Task: estimate the r2SCAN-L result for Zr4ScN4 (#87) (remark: doubtful: it includes the strain energy of another functional's geometry).
Answer: E_f -1.7 eV atom⁻¹

Task: estimate the r2SCAN result for a neutral Pd-on-As antisite (site 2 of 3) in Ca2MnPd3As4 (P-4m2) (30-atom cell).
Answer: average nearest-neighbor outward relaxation at the defect site 0.190 Å and max. displacement of host atoms 0.277 Å